First-principles data

CCHO(a) → HCO(a) + C(a) on the ruthenium (0001) surface was studied in rev-vdW-DF2 (remark: not checked against measurements), where its reaction energy (each species adsorbed separately) equals -0.06 eV.
the reaction Mo(CH2CHCH2)Cp(CO)2* → Mo(CH2CHCH2)Cp(CO)* + CO* on Mo(110) was studied in optB88-vdW//rev-vdW-DF2 (remark: this method puts whole depositions too far uphill), where its reaction energy (each species adsorbed separately) equals -0.10 eV.